- the gas-phase ion-pair formation e⁻ + NHSiMe3 → SiMe3⁺ + NH⁻ + e⁻, parent molecule: trimethylsilylaminyl radical: B2GP-PLYP-D3(BJ)//ωB97X-D3(BJ) (remark: not checked against measurements) thermodynamic threshold energy at 0 K 9.78 eV
- alpha-gallia, point defect Zn_{Ga}, charge state -1, free-carrier scattering neglected, defect concentration 1 × 10²⁰ cm⁻³, directionally averaged: r2SCAN + T-matrix and Boltzmann transport (remark: this method missed its lab check on dopants that give free carriers; the defect's scattering is probably a little low) LTC at 300 K with the defect modelled solely by changes in interatomic force constants 15.8 W m-1 K-1
- β′-ZnAg (space group Pm-3m), single-crystalline, (110) top surface, I ∥ [001], specularity parameter p = 0 at all surfaces: r2SCAN + a Boltzmann size-effect model (remark: not checked against measurements; its bulk resistivity comes from a calculation that missed its lab check) ρ_film (5 nm, 295 K) 10.2 uOhm cm, ρ_film (10 nm, 295 K) 8.13 uOhm cm, ρ_film (20 nm, 295 K) 6.86 uOhm cm
- Hf0.5Zr0.5O2, polar orthorhombic Pca21 structure, O sublattice 3.12% vacant with no charge compensation, one Hf16Zr16O62 quasi-random supercell as a single-domain (111) film, equibiaxial strain of -2%, Voigt axes set with 1 on the long axis and 3 on the polarization vector counted from the fluorite structure: DFT-LDA (remark: not checked against measurements) elastic stiffness C44 94 GPa, elastic stiffness C55 107 GPa, elastic stiffness C66 146 GPa
- Tl-doped InAs (F-43m, 5.6×10²⁰ cm⁻³, 3.12% of In sites substituted), periodic dopant array, charge state q = 0, cell fixed to the undoped r2SCAN+rVV10 lattice, no SOC: LAK on r2SCAN geometries (remark: not checked against measurements) host-band free-carrier count per dopant 0.00
- ZrCl4/Si(100)-(2×1)-F (one F bonded to each dimer atom), coverage 0.85 per nm², reacted: split into ZrFCl3 (with F from the surface, on F) and Cl (on Si), 1 Zr-Cl bond opened: HSE06-D3//r2SCAN+rVV10 (remark: not checked against measurements; other products may be lower) energy change on reactive adsorption of the gas-phase molecule (negative if exothermic) -0.96 eV
- reaction Al(C2H5)2(acac)* → Al(C2H5)2* + acac* on Al-terminated RuAl(100), acac: acetylacetonate: rev-vdW-DF2 (remark: this method puts whole depositions too far uphill) ΔE_rxn (species adsorbed separately) 1.58 eV
- BeAu2 (space group I4/mmm): LAK (remark: not checked against measurements) total Fermi surface area, summed over both spins 35.0 Å⁻², average Fermi velocity 13.4 ×10⁵ m/s, DOS at E_F 0.242 states/(eV atom)